When the reaction O-H* + O-ZnEt* → (O)2Zn* + C2H6 (later ligand exchange; following O-H* + ZnEt2 → O-ZnEt* + C2H6; the grafted Zn is bonded to two O and one OH of the surface) on hydroxylated monoclinic HfO2(001), with 7.6 bridging OH per nm² (1.06 nm² cell) is calculated with rev-vdW-DF2//r²SCAN+rVV10 (remark: not checked against measurements), the energy of reaction including desorption of the gaseous product is 1.13 eV and the reaction energy to the separated products, at the best site found is 0.65 eV. When the reaction O-InEt2* + NH3 → O-InEt(NH2)* + C2H6 (co-reactant's ligand exchange; following O-H* + InEt3 → O-InEt2* + C2H6; the grafted In is bonded to one O and one OH of the surface) on (101)-oriented alpha-cristobalite SiO₂ with a silanol number of 4.9 OH/nm2 (all single silanols) (1.63 nm² cell) is calculated with rev-vdW-DF2//r²SCAN+rVV10 (remark: not checked against measurements), the reaction energy after byproduct desorption, relative to the separated reactants is -0.59 eV, the reaction energy from separated reactants to separated products at the most favorable site found is -0.66 eV, the net energy change for adsorption plus surface reaction, starting from separated reactants and excluding product desorption is -0.82 eV and the ΔE_des (gaseous product) is 0.23 eV. We ran RPBE//r²SCAN+rVV10 on the etch step *RuO3 + *Cl → RuO3Cl(g) (the Ru is an adatom, and takes Cl from the terrace) on Ru(101̄0) bearing 6.5 terrace Cl per nm² (0.92 nm² cell) (remark: not checked against measurements; its electronic state is in doubt; r2SCAN+rVV10's magnetism here may be an artefact) and found that its reaction energy with the products still adsorbed is -0.31 eV and its ΔE_reaction (product adsorbed, most stable form found) is -0.52 eV. When the reaction Ta(HN(CH3)2)(N(CH3)2)4(NH2)* → Ta(N(CH3)2)4(NH2)* + HN(CH3)2* on N-terminated ε-TaN(10-11) is calculated with RPBE//rev-vdW-DF2 (remark: this method puts whole depositions too far uphill), the surface reaction energy ΔE, each adsorbate in its own cell is -1.39 eV. We ran r²SCAN+rVV10//rev-vdW-DF2 on CH₃CH₂C* → CH₃CHC* + H* on Ir(100) (remark: not checked against measurements) and found that its surface reaction energy ΔE, each adsorbate in its own cell is -0.12 eV. We ran rev-vdW-DF2 on the reaction Ni(iPr-dad)* → Ni* + iPr-dad* on Al-terminated NiAl(100) (iPr-dad: 1,4-diisopropyl-1,4-diazabutadiene) (remark: this method puts whole depositions too far uphill) and found that its surface reaction energy ΔE, each adsorbate in its own cell is -0.37 eV. When the reaction Si-O + H2 → Si-H + H-O of one molecule with one Si-O bond in a-La₂Si₂O₇ (at one 1.63 Å bond picked as typical, with the attacked Si bonded to 4 O, and the leaving O to 1 Si and 2 La at angles of 103° and 134° to the bond) is calculated with PBE0-D3(BJ) on r²SCAN+rVV10 geometries (remark: the same calculation in r2SCAN+rVV10 missed its lab check on reaction energies; a learned potential made the glass; other bonds change too; the search is unsure in glasses with a metal), the reaction energy ΔE referenced to the isolated molecule and the bare glass, negative if favorable is 1.98 eV. When the reaction Ti-O + HCl → Ti-Cl + H-O of one molecule with one Ti-O bond in a-TiO₂ (at one 1.92 Å bond picked as typical, with the attacked Ti bonded to 6 O, and the leaving O to 3 Ti at angles of 102° and 160° to the bond) is calculated with PBE0-D3(BJ) on r²SCAN+rVV10 geometries (remark: the same calculation in r2SCAN+rVV10 missed its lab check on reaction energies; a learned potential made the glass; other bonds change too; the search is unsure in glasses with a metal; the molecule splits at another bond first; the attacked bond doesn't fully break), the reaction energy ΔE referenced to the isolated molecule and the bare glass, negative if favorable is 1.14 eV. We ran r²SCAN+rVV10 on the etch step (*Si)(*SiH)SiH2 → the surface without it + SiH2(g) (SiH2 leaving; once the site has reacted with 1 H2) on H-terminated Si(110) (one H per surface Si atom) (1.25 nm² cell) (remark: this method missed its lab check on desorption) and found that its ΔE for the reaction giving separated products is 3.40 eV. When the reaction O3* → O2* + O* on Rh(111) precovered with 9.9 O per nm² (1.01 nm² cell) is calculated with RPBE//rev-vdW-DF2 (remark: not checked against measurements; the layer rearranges into a higher form than its reference, and a lower one may exist; it may split as it lands; the search may have missed a lower arrangement of the layer), the surface reaction energy ΔE, each adsorbate in its own cell is -1.25 eV. We ran RPBE//rev-vdW-DF2 on surface AlH(CH₃)₂ splitting into AlH(CH₃) and CH₃, all adsorbed, on Al/Ir-terminated IrAl(110) precovered with 7.8 CH₃ per nm² (1.02 nm² cell) (remark: this method puts whole depositions too far uphill; an adsorbed state may be short-lived; the surface itself rearranges; the layer rearranges into a higher form than its reference, and a lower one may exist) and found that its surface reaction energy ΔE, each adsorbate in its own cell is 1.31 eV. When the reaction InMe2* → InMe* + Me* (further dissociation; following InMe3 → InMe2* + Me*; the grafted In is bonded to two Ge of the surface) on bare p(2×2) reconstruction of Ge(100), dimers buckled (1.28 nm² cell) is calculated with rev-vdW-DF2//r²SCAN+rVV10 (remark: not checked against measurements), the reaction energy (ΔE_rxn) is -0.64 eV and the energy of reaction to the product, lowest-energy site found is -0.91 eV. When the step Ti(CH₃C(CH₃)O)* → Ti* + CH₃C(CH₃)O* on the Si/Ti-terminated Ti₅Si₃(0001) surface is calculated with r²SCAN+rVV10//rev-vdW-DF2 (remark: this method puts whole depositions too far uphill; run without spin, with rev-vdW-DF2's change with spin added; the program warned about an electronic state), the surface reaction energy ΔE, each adsorbate in its own cell is 0.10 eV. We ran r²SCAN+rVV10//rev-vdW-DF2 on the surface reaction CHOH_ads → CH_ads + OH_ads at the Al/Ru-terminated (110) surface of RuAl (remark: not checked against measurements; the slab's lower magnetic state isn't used) and found that its surface reaction energy ΔE, each adsorbate in its own cell is -1.25 eV. We ran r²SCAN on r²SCAN+rVV10 geometries on the reaction Si-CH3 + HBr → Si-Br + CH4 of one molecule with one Si-CH3 bond in hydrogenated amorphous silicon carbide (SiC:H) with 42% H (modelled as Si40C44H60) (at one 1.87 Å bond picked for a low transition state, with the attacked Si bonded to 1 H and 3 C, and the leaving C to 3 H and 1 Si at angles of 107°, 112° and 114° to the bond) (remark: the same calculation in r2SCAN+rVV10 missed its lab check on reaction energies; the glass is a bond-switching model) and found that its ΔE_r (free gas + empty glass → reacted glass + free gaseous byproduct, < 0 if favorable) is -1.20 eV. When the reaction Hf(CH3O)(MeCp)2(NH2)* + H* → Hf(MeCp)2(NH2)* + CH3OH* on Hf/N-terminated HfN(100) is calculated with RPBE//rev-vdW-DF2 (remark: this method puts whole depositions too far uphill), the surface reaction energy ΔE, each adsorbate in its own cell is 1.69 eV.